Computed values

When NpIr2Si2 (neptunium iridium silicide) [P4/nmm] (+1.5% uniaxial strain along [001]) is calculated with HSE (remark: not the ground state), the computed bandgap energy is 0.00 eV. When inverse Heusler AlCoMn2 is calculated with RPA@PBEsol (remark: doubtful: it includes the strain energy of another functional's geometry), the ΔEf is -0.26 eV atom⁻¹. When carbon diselenide [Pa-3] is calculated with LDA, the ΔEf is 0.87 eV atom⁻¹. When Cd5Hg3S7Se [P3m1] is calculated with PET-MAD-S 1.6 (machine-learned potential), the ΔEf is -0.59 eV atom⁻¹. When CdZn2O3 (cadmium zinc oxide) [P3m1] (+1.5% biaxial strain in the (10-10) plane) is calculated with MACE-MPA-0 (machine-learned potential), the strain energy is 3.078 meV per atom and the mean biaxial stress (tension positive) is 2.390 GPa. We ran BEEF-vdW on the Fe-Al compound Fe5Al3 [Cmmm] (+1.5% uniaxial strain along [001]) (remark: doubtful) and found that its strain energy is 0.044 meV per atom and its tension-positive uniaxial stress is 0.705 GPa. We ran HSE06+D3 on PtHfSSe3 [Pm] and found that its bulk modulus is 32 GPa. When the Ni-Ag-Cu-Au compound Ni3AgCu2Au2 [R3m] is calculated with r²SCAN+rVV10, the computed bandgap energy is 0.00 eV. When ZnMoO3 (zinc molybdenum oxide) [R3c] is calculated with PET-OMat-S (machine-learned potential) (remark: without LO-TO splitting), the maximum zone-center phonon frequency (no LO-TO splitting) is 665 cm-1. We ran SevenNet-0 (machine-learned potential) on BaHOI [P63mc] and found that its volume per atom is 27.4 A^3/atom. We ran MACE-MPA-0 (machine-learned potential) on the Mn-Co-In compound MnCo2In3 [P4/mmm] and found that its bulk modulus is 104 GPa. When the Ti-Co compound TiCo7 [P-6m2] (+1.5% biaxial strain in the (0001) plane) is calculated with GGA-PBEsol (remark: doubtful), the net magnetization is 1.05 μB/atom.